Calculated properties

AuBiSb (C2) by r2SCAN meta-GGA => average volume per atom 29 A^3/atom
NaScSe2 (R-3m) by r2SCAN meta-GGA => average volume per atom 23 A^3/atom